Calculations on the aqueous-phase hydrolysis of the Ge-Si linkage by H3O⁺ in the GeH3-SiH3 cluster representing SiGe (direct mechanism with no adduct intermediate, 3 additional explicit waters, etchant concentration 1 mol/L) with DLPNO-CCSD(T)/CBS//B3LYP-D4 plus ωB97M-V/SMD solvation (remark: this method missed its lab check; ωB97M-V's barriers for Ge and SiGe are far above those from measured etch rates) yield a Gibbs free energy barrier at 25 °C (largest rise from the reactants or any preceding minimum) of 215.3 kJ/mol and a log10 of the pseudo-first-order Eyring rate constant per bond in s⁻¹ at 25 °C and 1 mol/L etchant of -24.9.
Calculations on the aqueous cleavage of the Ta-O bond of TaO(OH)2-OTaO(OH)2 (a cluster model of Ta2O5) by acetic acid (3 further explicit waters, etchant at 1 mol/L, a path on which the metal first binds the new group) with PBE0-D3(BJ)/SMD//B3LYP-D4 (remark: this method missed its lab check; includes the metal's uptake of water; the metal may hold too few waters; forms with a further bridge, which can be much lower, were left out) yield a fourth transition-state free energy with respect to infinitely separated reactants (tantalum–oxygen bond cleavage, 25 °C) of -32.4 kJ/mol.
With BEEF-vdW on rev-vdW-DF2 geometries, we obtain for an ordered monolayer of the amine C18H39N (R-NH2 → RNH2*, R = octadecyl) on rutile TiO2, clean (110) surface (1-molecule cell, 2.61 molecules/nm²) (remark: not checked against measurements; sensitive to the slab's thickness) a ΔE_rxn per molecule (vs uncoated surface + gas, negative if favourable) of -2.16 eV.
Calculations on an O atom (bonded to 3 In at 2.11 to 2.27 Å) in amorphous In-Ga-Zn oxide (In:Ga:Zn = 10:1:1) (defect-free, quenched sample 7) with r2SCAN (remark: such values missed their lab check; a learned potential made the glass) yield an electric quadrupole coupling constant C_Q of the O-17 nucleus of -3.14 MHz and an asymmetry parameter η of the electric field gradient tensor of 0.89.
Calculations on As on Si's site next to Sn on Si's site in α-quartz SiO2 (P3221) (charge 0, spin 1/2, about C1 symmetry, nucleus: Si with 4 O at 1.60 to 1.63 Å, 3.18 Å from the atom with the most spin) with PBEsol on HSE06 geometries (remark: this charge is never the stable one; the isotropic part lacks core polarization) yield an isotropic part of the ²⁹Si hyperfine tensor of -8.39 MHz and an axial component b of the ²⁹Si hyperfine tensor (A∥ = a + 2b) of -2.16 MHz.
Calculations on Ba4Zr3O10 (Ruddlesden-Popper) ((001) film strained biaxially by +2%, Cmce (formerly Cmca), ideal RP cell axes, a ≤ b) with PBEsol on r2SCAN+rVV10 geometries (remark: not checked against measurements) yield an average BEC of O along a of -2.81 e, a bb component of the Born effective charge tensor averaged over O sites of -2.81 e and a ⟨Z*_cc⟩ of O of -2.92 e.
With DD-PBE0 on HSE06 geometries, we obtain for the Mg–Be complex (Mg_Ga–Be_Ga) in wurtzite GaN (P6_3mc) (charge -1, spin 1/2, about C1 symmetry, nucleus: N with 1 Be at 1.83 Å and 3 Ga at 1.94 to 1.96 Å, 2.79 Å from the atom with the most spin) an a_iso(¹⁴N) of 13.0 MHz, an axial part b of the ¹⁴N hyperfine interaction (A∥ = a_iso + 2b) of 5.98 MHz and an atomic spin population (Voronoi partitioning) of 0.114 electrons.
Calculations on As at the Σ7 (321)[-111] symmetric tilt grain boundary in bcc Mo (best interstitial site found, one segregated atom per 0.93 nm² of boundary plane) with r2SCAN (remark: this method missed its lab check) yield a segregation energy relative to a substitutional site in bulk Mo (negative = favorable segregation) of -0.50 eV.